CoPt(101) on a Cu$_{3}$Sn(100) substrate
functional: r²SCAN+rVV10
separation work: 3.40 J m⁻²
minimum interfacial distance: 2.61 Å
work function difference (CoPt minus Cu$_{3}$Sn): 0.25 eV

In(101)/WSi-terminated W$_{5}$Si$_{3}$(110) interface
functional: r²SCAN+rVV10
ideal work of separation (W$_{sep}$): 2.39 J m⁻²
work of adhesion (limited to the metal's work of cohesion): 1.03 J m⁻²
contact angle θ: 0 °
metal–substrate distance: 2.27 Å

P42/mbc PdSe(001) on Fdd2 Sr3As4(110)
functional: r²SCAN+rVV10
separation work: 1.44 J m⁻²
minimum interfacial distance: 2.38 Å
dipole-induced potential shift at the interface: 1.82 eV

P6422 TaSi2(0001) on R-3m Sb2Te2Se(0001)
functional: r²SCAN+rVV10
remark: this method failed a lab check: work of separation
separation work: 0.91 J m⁻²

Pm-3m LaZn(111) on I4/mmm WSi2(110)
functional: r²SCAN+rVV10
separation work: 2.84 J m⁻²
minimum interfacial distance: 2.44 Å
work function difference (LaZn minus WSi$_{2}$): -1.06 eV

BaZnOS(001) on a Cu$_{2}$CdSiSe$_{4}$(010) substrate
functional: r²SCAN+rVV10
separation work: 0.47 J m⁻²
minimum interfacial distance: 2.27 Å
dipole-induced potential shift at the interface: -0.67 eV

Fm-3m SrTe(100) on R-3c AlF3(10-14)
functional: r²SCAN+rVV10
separation work: 0.64 J m⁻²
minimum interfacial distance: 2.35 Å
dipole-induced potential shift at the interface: -2.19 eV

Ia-3 Gd2O3(110) on Ia-3 Dy2O3(110)
functional: r²SCAN+rVV10
separation work: 3.12 J m⁻²
minimum interfacial distance: 2.25 Å
dipole-induced potential shift at the interface: -0.34 eV